Calculated properties

Formula & Symmetry & Theory & Remark & Formation energy [eV per atom] \\
\hline
BaNa$_{2}$O$_{4}$Pt & I$\bar{4}$m2 & DFT (PBEsol) & - & -1.5 \\
Ga$_{2}$HfScTa$_{2}$ & Imma & SCAN & doubtful: it includes the strain energy of another functional's geometry & -0.4 \\
ordered CaGe$_{0.5}$Si$_{0.5}$N$_{2}$ & I$\bar{4}$ & BLYP+D3(BJ) & doubtful: it includes the strain energy of another functional's geometry & -1.4 \\
CuPS & Pnma & DFT (PBEsol) & - & -0.3 \\
ClCs$_{3}$I$_{2}$ & P$\bar{3}$m1 & AM05 & - & -1.7 \\
AgCdGaHgTe$_{4}$ & I$\bar{4}$ & DFT (r2SCAN) & - & -0.4 \\
ordered Cd$_{0.25}$Hg$_{0.5}$Zn$_{0.25}$Te & R3m & DFT (r2SCAN) & - & -0.4 \\
TaMoN & P4/nmm & r²SCAN-L & - & -0.8 \\
BaEuRu2Ir2Ge4 & C222 & DFT (r2SCAN) & - & -0.7 \\
F$_{6}$HfHg & Fm$\bar{3}$m & DFT (PBEsol) & - & -2.9 \\
ordered Mg$_{0.25}$Cd$_{0.25}$Hg$_{0.5}$S & Cm & SevenNet-l3i5 (machine-learned potential) & - & -0.6 \\
Zr3V3SiAs2 & P-62m & MS-PBEl & doubtful: it includes the strain energy of another functional's geometry & -0.9 \\